Simulation summary

When Na2MoBr6 (space group R-3) is calculated with r2SCAN+U+rVV10, the electron effective mass is 1.60 m_e.
When BaSi6ON8 (space group Imm2) is calculated with hybrid DFT (HSE06), the calculated lowest direct bandgap is 5.72 eV and the calculated band gap with SOC is 5.62 eV.
We ran DFT (r2SCAN) on Na3Mg(CO3)2Cl (space group Fd-3) and found that its C 2p electron count per atom (filled states) is 1.4, its mean energy of the filled carbon 2p states measured from the valence band edge is -5.84 eV, its O 2p electron count per atom (filled states) is 4.9, its mean energy of the filled oxygen 2p states measured from the valence band edge is -2.99 eV, its Cl 3p electron count per atom (filled states) is 5.8 and its mean energy of the filled chlorine 3p states measured from the valence band edge is -1.48 eV.
When Mg3Ir4Al7 (space group C2/m) is calculated with DFT (r2SCAN), the interband contribution to ε2 at 0.5 eV is 71, the interband contribution to ε2 at 0.75 eV is 50, the interband contribution to ε2 at 1 eV is 29, the interband contribution to ε2 at 1.25 eV is 18, the interband contribution to ε2 at 1.5 eV is 17 and the interband contribution to ε2 at 2 eV is 10.
When Mg6IrPt5 (space group Cmmm) is calculated with DFT (r2SCAN), the Ir-5d N(EF) per eV per Ir atom is 0.56 and the Pt-5d N(EF) per eV per Pt atom is 0.14.
We ran r2SCAN+rVV10 on C10H12Br10S8 (space group P-1) and found that its electron DOS effective mass is 6.5 m_e, its effective conduction band density of states (300 K) is 4.2e+20 per cm³, its energy difference between the first and second conduction bands is 0.21 eV, its effective mass of holes is 2.1 m_e, its mdh* is 2.1 m_e and its effective DOS Nv (T = 300 K) is 7.8e+19 per cm³.
We ran r2SCAN+rVV10 on Ca3Se2S (space group Immm) and found that its Vzz(Se) is 0.64 ×10²¹ V/m², its ηQ(Se) is 0.15, its Vzz(S) is -0.57 ×10²¹ V/m², its ηQ(S) is 0.26, its magnitude of CQ(S) is 0.948 MHz and its highest nuclear quadrupole resonance frequency of sulfur is 0.479 MHz.
When ZrPt7Si2 (space group I4/mmm) is calculated with DFT (r2SCAN), the CIE L* is 81, the CIE 1976 a* coordinate is -4, the yellowness (b*) is 3 and the C* is 5.
When CuAu2Te4 (space group C2/m) is calculated with DFT (r2SCAN), the shortest Cu–Au distance is 2.73 Å, the shortest Cu–Te distance is 2.76 Å and the shortest Au–Te distance is 2.82 Å.
When Ti4SnC2Sb (space group P-6m2) is calculated with DFT (r2SCAN), the mean net atomic charge of Ti from Bader analysis is 1.50 e, the mean net atomic charge of Sn from Bader analysis is -0.88 e, the mean net atomic charge of C from Bader analysis is -2.11 e and the mean net atomic charge of Sb from Bader analysis is -0.92 e.
We ran DFT (r2SCAN) on Sr2Ni3Sn2 (space group Pmma) and found that its formation energy from the elements is -0.36 eV atom⁻¹.
When Al2SnSe4 (space group I4/m) is calculated with r2SCAN+rVV10 shifted to the HSE06 gap, the real part of the refractive index at 589 nm with the electric field perpendicular to c is 2.94 and the refractive index at 589 nm for light polarized along c is 2.90.